bond-breaking step IrCl₃* → IrCl₂* + chlorine adatom on iridium (111) with a preadsorbed CH₃ density of 7.8 nm⁻², 1.03 nm² cell
functional: rev-vdW-DF2
d(Ir–Cl) at the transition state for the bond being cleaved: 2.81 Å
modulus of the imaginary harmonic frequency of the transition structure on a rigid slab: 77 1/cm
net atomic Bader charges summed over the adsorbate in the transition state: -0.62 e
zero-point vibrational energy correction to the forward reaction barrier: -0.03 eV